{"compound": "PtSi3P2", "space_group": "P1", "method": "r2SCAN", "root-mean-square displacement of Pt along one axis at 298 K [Å]": 0.056, "root-mean-square displacement of Si along one axis at 298 K [Å]": 0.066, "root-mean-square displacement of P along one axis at 298 K [Å]": 0.065}
{"compound": "PdAsS", "space_group": "P213", "method": "r2SCAN", "root-mean-square displacement of Pd along one axis at 298 K [Å]": 0.077, "root-mean-square displacement of As along one axis at 298 K [Å]": 0.077, "root-mean-square displacement of S along one axis at 298 K [Å]": 0.083}
{"compound": "tetragonal CuLaBaO4", "space_group": "No. 107", "method": "r2SCAN", "root-mean-square displacement of Ba along one axis at 298 K [Å]": 0.071, "root-mean-square displacement of La along one axis at 298 K [Å]": 0.072, "root-mean-square displacement of Cu along one axis at 298 K [Å]": 0.067, "root-mean-square displacement of O along one axis at 298 K [Å]": 0.092}
{"compound": "monoclinic Ca3F7", "space_group": "No. 12", "method": "r2SCAN", "root-mean-square displacement of Ca along one axis at 298 K [Å]": 0.092, "root-mean-square displacement of F along one axis at 298 K [Å]": 0.110}
{"compound": "orthorhombic ordered Mg0.5Zn0.5Se", "space_group": "No. 31", "method": "r2SCAN+rVV10", "root-mean-square displacement of Mg along one axis at 298 K [Å]": 0.121, "root-mean-square displacement of Zn along one axis at 298 K [Å]": 0.119, "root-mean-square displacement of Se along one axis at 298 K [Å]": 0.108}
{"compound": "BaPd(PO4)2", "space_group": "C2/m", "method": "r2SCAN", "root-mean-square displacement of Ba along one axis at 298 K [Å]": 0.106, "root-mean-square displacement of Pd along one axis at 298 K [Å]": 0.062, "root-mean-square displacement of P along one axis at 298 K [Å]": 0.068, "root-mean-square displacement of O along one axis at 298 K [Å]": 0.098}
{"compound": "orthorhombic SrGeSe2", "space_group": "No. 26", "method": "r2SCAN+rVV10", "root-mean-square displacement of Sr along one axis at 298 K [Å]": 0.101, "root-mean-square displacement of Ge along one axis at 298 K [Å]": 0.111, "root-mean-square displacement of Se along one axis at 298 K [Å]": 0.102}
{"compound": "rhombohedral TiFeBiSrO6", "space_group": "No. 146", "method": "r2SCAN+U", "root-mean-square displacement of Sr along one axis at 298 K [Å]": 0.085, "root-mean-square displacement of Bi along one axis at 298 K [Å]": 0.082, "root-mean-square displacement of Fe along one axis at 298 K [Å]": 0.069, "root-mean-square displacement of Ti along one axis at 298 K [Å]": 0.065, "root-mean-square displacement of O along one axis at 298 K [Å]": 0.087}
{"compound": "ziesite (V2Cu2O7)", "method": "r2SCAN", "root-mean-square displacement of Cu along one axis at 298 K [Å]": 0.092, "root-mean-square displacement of V along one axis at 298 K [Å]": 0.083, "root-mean-square displacement of O along one axis at 298 K [Å]": 0.119}